Task: estimate the r²SCAN result for Li2P3SSc3 (P4/mmm, tetragonal).
Answer: D_calc 2.90 g cm⁻³, decomposition energy (negative if stable) 50 meV/atom and electronic DOS g(EF) 0.07 per eV per atom

Q: What does r2SCANh give for the strontium scandium oxide Sr2ScO3 (Immm, orthorhombic)?
A: The D_calc is 4.65 g cm⁻³ and the decomposition energy (negative if stable) is 96 meV/atom.

Q: What does r²SCAN give for the cobalt silicide Co5Si3 (I4/mcm, tetragonal)?
A: The D_calc is 7.25 g cm⁻³, the decomposition energy (negative if stable) is 68 meV/atom, the atomization energy per atom is 5.00 eV atom⁻¹ and the electronic DOS g(EF) is 0.31 per eV per atom.

Q: What does r²SCAN give for the lithium niobium molybdenum boride LiNbMoB6 (P-6m2, hexagonal)?
A: The D_calc is 5.55 g cm⁻³, the decomposition energy (negative if stable) is 5 meV/atom, the atomization energy per atom is 6.16 eV atom⁻¹ and the electronic DOS g(EF) is 0.18 per eV per atom.

Task: estimate the r2SCAN+U result for ScCrF5 (Pnma).
Answer: D_calc 3.10 g cm⁻³ and decomposition energy (negative if stable) 36 meV/atom

Task: estimate the r²SCAN result for the palladium indium fluoride Pd2InF7 (P2/m, monoclinic).
Answer: D_calc 4.99 g cm⁻³, decomposition energy (negative if stable) 92 meV/atom, atomization energy per atom 3.55 eV atom⁻¹ and electronic DOS g(EF) 0.11 per eV per atom

Q: What does r²SCAN give for NbMoSn2 (Cmmm)?
A: The D_calc is 7.96 g cm⁻³, the decomposition energy (negative if stable) is 102 meV/atom, the atomization energy per atom is 4.64 eV atom⁻¹ and the electronic DOS g(EF) is 0.51 per eV per atom.

Q: What does r2SCAN+rVV10 give for As8Cl7Cs9Mg (P-42m, tetragonal)?
A: The D_calc is 3.38 g cm⁻³, the decomposition energy (negative if stable) is 139 meV/atom and the atomization energy per atom is 3.06 eV atom⁻¹.

Task: estimate the r²SCAN result for the Ta-Mn-Fe compound TaMn2Fe6 (I41/amd, tetragonal).
Answer: D_calc 9.01 g cm⁻³, atomization energy per atom 4.72 eV atom⁻¹ and electronic DOS g(EF) 0.49 per eV per atom

Task: estimate the r2SCAN+U+rVV10 result for the bismuth vanadium oxide Bi2VO4 (C2/m, monoclinic).
Answer: D_calc 7.56 g cm⁻³, decomposition energy (negative if stable) 50 meV/atom and electronic DOS g(EF) 0.06 per eV per atom

Task: estimate the r2SCAN+U result for NiFeHfO5 (Cmc21).
Answer: D_calc 6.46 g cm⁻³ and decomposition energy (negative if stable) 149 meV/atom

Task: estimate the r2SCAN+U result for the nickel vanadium oxide Ni3VO5 (R-3m, rhombohedral).
Answer: D_calc 5.67 g cm⁻³ and decomposition energy (negative if stable) 24 meV/atom

Task: estimate the r²SCAN result for Ru3Si (P21/m).
Answer: D_calc 10.54 g cm⁻³, decomposition energy (negative if stable) 42 meV/atom, atomization energy per atom 6.18 eV atom⁻¹ and electronic DOS g(EF) 0.53 per eV per atom

Experiment gives HfTiO4 (Pbcn) a density of 7.21 g/cm³.
Task: estimate the r²SCAN result for the hafnium titanium oxide HfTiO4 (I41md, tetragonal) (spin polarisation off).
Answer: D_calc 7.00 g cm⁻³ and atomization energy per atom 7.25 eV atom⁻¹

Q: What does r2SCAN+rVV10 give for the platinum gold oxide PtAu2O5 (P-1, triclinic)?
A: The D_calc is 11.33 g cm⁻³, the decomposition energy (negative if stable) is 93 meV/atom and the atomization energy per atom is 3.77 eV atom⁻¹.

Task: estimate the r2SCAN+U result for Ni2TiO4 (Cmmm).
Answer: D_calc 5.17 g cm⁻³

Q: What does r2SCAN+rVV10 give for the manganese scandium sulfide Mn2Sc2S5 (C2/m, monoclinic)?
A: The D_calc is 3.41 g cm⁻³, the decomposition energy (negative if stable) is 30 meV/atom and the atomization energy per atom is 5.12 eV atom⁻¹.

Task: estimate the r2SCAN+rVV10 result for the hafnium ruthenium selenide HfRu2Se6 (Pbca, orthorhombic).
Answer: D_calc 8.10 g cm⁻³, decomposition energy (negative if stable) 233 meV/atom, atomization energy per atom 4.68 eV atom⁻¹ and electronic DOS g(EF) 0.05 per eV per atom

Q: What does r²SCAN give for the Ti-V-Co-Ga compound Ti2V4CoGa3 (R3m, rhombohedral)?
A: The D_calc is 6.65 g cm⁻³, the atomization energy per atom is 4.40 eV atom⁻¹ and the electronic DOS g(EF) is 0.369 per eV per atom.

Q: What does r²SCAN give for B2BeC2 (Pmmn, orthorhombic)?
A: The D_calc is 2.33 g cm⁻³, the decomposition energy (negative if stable) is 12 meV/atom and the atomization energy per atom is 6.43 eV atom⁻¹.

Task: estimate the r²SCAN result for Al2Fe2Mn2MoTa (R-3m, rhombohedral).
Answer: D_calc 8.47 g cm⁻³, atomization energy per atom 4.73 eV atom⁻¹ and electronic DOS g(EF) 0.587 per eV per atom

Q: What does r2SCAN+rVV10 give for LuSiBr6 (P-31m)?
A: The D_calc is 4.24 g cm⁻³ and the atomization energy per atom is 3.73 eV atom⁻¹.

Q: What does r²SCAN give for the Mn-In-Al compound Mn3InAl5 (P4/nmm, tetragonal)?
A: The D_calc is 4.93 g cm⁻³, the decomposition energy (negative if stable) is 45 meV/atom and the electronic DOS g(EF) is 0.38 per eV per atom.

In the lab, CaTe (B1, Fm-3m) shows a density of 4.33 g/cm³. In the lab, CaTe (Fm-3m) shows a cohesive energy of 662 kJ/mol (heats of formation).
Q: What does r²SCAN give for rock-salt CaTe (spin polarisation off)?
A: The D_calc is 4.29 g cm⁻³ and the atomization energy per atom is 4.10 eV atom⁻¹.

Q: What does r²SCAN give for the yttrium gold oxide YAu3O6 (C2/m, monoclinic)?
A: The D_calc is 9.57 g cm⁻³, the decomposition energy (negative if stable) is 56 meV/atom and the atomization energy per atom is 4.20 eV atom⁻¹.

Q: What does r²SCAN give for the scandium aluminum titanium oxide ScAlTiO5 (P-1, triclinic)?
A: The D_calc is 3.99 g cm⁻³, the decomposition energy (negative if stable) is 61 meV/atom and the atomization energy per atom is 6.74 eV atom⁻¹.

Q: What does r²SCAN give for the silver palladium niobium oxide AgPdNbO4 (Pca21, orthorhombic)?
A: The D_calc is 7.07 g cm⁻³, the decomposition energy (negative if stable) is 43 meV/atom and the atomization energy per atom is 5.16 eV atom⁻¹.

Q: What does r²SCAN give for Pd5C3Bi (P-3m1)?
A: The D_calc is 9.39 g cm⁻³, the decomposition energy (negative if stable) is 285 meV/atom, the atomization energy per atom is 4.91 eV atom⁻¹ and the electronic DOS g(EF) is 0.67 per eV per atom.

Task: estimate the r2SCAN+rVV10 result for ScWAs3 (Cm).
Answer: D_calc 8.20 g cm⁻³, decomposition energy (negative if stable) 83 meV/atom, atomization energy per atom 4.98 eV atom⁻¹ and electronic DOS g(EF) 0.34 per eV per atom

Q: What does r2SCAN+rVV10 give for the hafnium tin oxide Hf2SnO6 (P21/c, monoclinic)?
A: The D_calc is 9.10 g cm⁻³, the decomposition energy (negative if stable) is 36 meV/atom and the atomization energy per atom is 6.96 eV atom⁻¹.

Task: estimate the PBEsol result for the strontium chromium oxide Sr3Cr4O12 (Im-3m, cubic).
Answer: D_calc 5.33 g cm⁻³, decomposition energy (negative if stable) 124 meV/atom and electronic DOS g(EF) 0.22 per eV per atom

Q: What does r²SCAN give for the titanium chromium silicide TiCrSi2 (Pbam, orthorhombic)?
A: The D_calc is 4.86 g cm⁻³, the decomposition energy (negative if stable) is 50 meV/atom, the atomization energy per atom is 4.87 eV atom⁻¹ and the electronic DOS g(EF) is 0.53 per eV per atom.